With r²SCAN shifted to the HSE06 gap, we obtain for NaCaDyF6 (P3) a refractive index in the long-wavelength limit of 1.50, a clamped-ion dielectric permittivity ε(∞) of 2.25, a n(589 nm) of 1.51, a birefringence in the long-wavelength limit of 0.010, a Δn at 589 nm of 0.010 and an Abbe coefficient of 100.
With r²SCAN shifted to the HSE06 gap, we obtain for CsPN<sub>2</sub> (C2/c) a refractive index in the long-wavelength limit of 1.80, a clamped-ion dielectric permittivity ε(∞) of 3.23, a n(589 nm) of 1.82, a birefringence in the long-wavelength limit of 0.100, a Δn at 589 nm of 0.103 and an Abbe coefficient of 45.
Calculations on Er<sub>2</sub>BaS<sub>4</sub> (Pnma) with r²SCAN shifted to the HSE06 gap yield a refractive index in the long-wavelength limit of 2.33, a clamped-ion dielectric permittivity ε(∞) of 5.42, a n(589 nm) of 2.44, a birefringence in the long-wavelength limit of 0.047, a Δn at 589 nm of 0.060 and a direct optical absorption onset E<sub>onset</sub> at 1 μm⁻¹ of 3.46 eV.
With r²SCAN+rVV10 shifted to the HSE06 gap, we obtain for InKTe<sub>2</sub> (I4/mcm) a refractive index in the long-wavelength limit of 2.64, a clamped-ion dielectric permittivity ε(∞) of 6.98, a n(589 nm) of 2.99, a birefringence in the long-wavelength limit of 0.292, a Δn at 589 nm of 0.373 and a direct optical absorption onset E<sub>onset</sub> at 1 μm⁻¹ of 2.51 eV.
With r²SCAN shifted to the HSE06 gap, we obtain for In<sub>2</sub>ZnGeO<sub>6</sub> (R3) a refractive index in the long-wavelength limit of 1.98, a clamped-ion dielectric permittivity ε(∞) of 3.92, a n(589 nm) of 2.02, a birefringence in the long-wavelength limit of 0.044, a Δn at 589 nm of 0.045 and an Abbe coefficient of 30.
With r²SCAN+U shifted to the HSE06 gap, we obtain for Cr<sub>3</sub>AlNa<sub>4</sub>O<sub>8</sub> (R-3m) a refractive index in the long-wavelength limit of 1.87, a clamped-ion dielectric permittivity ε(∞) of 3.49, a n(589 nm) of 1.90, a birefringence in the long-wavelength limit of 0.123, a Δn at 589 nm of 0.135 and an Abbe coefficient of 38.
Calculations on AlCaKH<sub>6</sub> (P312) with r²SCAN shifted to the HSE06 gap yield a refractive index in the long-wavelength limit of 1.66, a clamped-ion dielectric permittivity ε(∞) of 2.76, a n(589 nm) of 1.70, a birefringence in the long-wavelength limit of 0.041, a Δn at 589 nm of 0.039 and an Abbe coefficient of 22.
With r²SCAN+rVV10 shifted to the HSE06 gap, we obtain for Mg<sub>2</sub>TlCs<sub>3</sub>Br<sub>8</sub> (P-3m1) a refractive index in the long-wavelength limit of 1.73, a clamped-ion dielectric permittivity ε(∞) of 3.00, a n(589 nm) of 1.77, a birefringence in the long-wavelength limit of 0.049, a Δn at 589 nm of 0.053 and an Abbe coefficient of 28.